First-principles data

Formula  Symmetry  Case  Functional  Remark  Result
strontium silver oxide (Sr5AgO6)  C2/m, #12  neutral Va(O) defect (site 1 of 2), calculated in a cell of 36 atoms  GAM  -  density of states within about 0.4 eV of the Fermi energy 0.377 states/eV per atom
Ti2InGa  P4/mmm  Hf substituting for Ti, 1 in 16  r2SCAN+SOC  -  density of states within about 0.4 eV of the Fermi energy 0.668 states/eV per atom
Ca3Au4Zn2In2 intermetallic  P-3m1, #164  neutral In(Au) defect (3-fold site), calculated in a cell of 33 atoms  DFT (PBEsol)  -  density of states within about 0.4 eV of the Fermi energy 0.481 states/eV per atom
La7Zr  Fm-3m  -  r2SCAN+SOC  -  density of states within about 0.4 eV of the Fermi energy 1.477 states/eV per atom
MoRu5 intermetallic  Amm2, #38  W(Mo) defect, sublattice concentration 1/6  hybrid DFT (HSE06)  -  density of states within about 0.4 eV of the Fermi energy 0.659 states/eV per atom
indium gallium antimonide (In3GaSb4)  C2, #5  -  hybrid DFT (HSE06)  -  density of states within about 0.4 eV of the Fermi energy 0.369 states/eV per atom
V9W4  R-3m  neutral W vacancy (15-fold site), 52-atom cell  DFT (r2SCAN)  -  density of states within about 0.4 eV of the Fermi energy 0.863 states/eV per atom
CaTl3 intermetallic  Pm-3m, #221  neutral Va(Tl) defect, calculated in a cell of 32 atoms  SG4  doubtful  density of states within about 0.4 eV of the Fermi energy 0.609 states/eV per atom
V4Cr5 intermetallic  C2/m, #12  -  DFT (PBEsol)  -  density of states within about 0.4 eV of the Fermi energy 0.782 states/eV per atom
iron thallium selenide (Fe2TlSe2)  I4/mmm, #139  Co(Fe) defect, sublattice concentration 1/10  DFT (r2SCAN)  doubtful: the cells may differ in a second way, such as a distortion that only some of them made, so their differences needn't come from the stated change  density of states within about 0.4 eV of the Fermi energy 0.366 states/eV per atom; spin polarization near the Fermi level -69.84 %
chromium titanium niobium nitride (CrTi2NbN4)  P2/m, #10  -  DFT (r2SCAN)  -  density of states within about 0.4 eV of the Fermi energy 0.470 states/eV per atom; spin polarization near the Fermi level 13.04 %; maximum atom-resolved spin moment 2.529 μ_B
hafnium rhodium silicide (HfRh6Si4)  P-6m2, #187  -  vdW-DF3-opt2  -  density of states within about 0.4 eV of the Fermi energy 0.407 states/eV per atom